DFT results

With r²SCAN, we obtain for substitutional Bi complexed with substitutional C in germanium (at the measured lattice, charge -1) (remark: such values missed their lab check; one k-point can split like atoms by about 0.3 eV) an initial-state Ge 2p binding-energy shift from the perfect crystal (mean over 2 atoms 4.7 Å from the defect's centre) of -0.32 eV, an initial-state Ge 2p binding-energy shift from the perfect crystal (one atom 4.9 Å from the defect's centre) of -0.21 eV and an initial-state Ge 2p binding-energy shift from the perfect crystal (one atom 5.4 Å from the defect's centre) of -0.21 eV.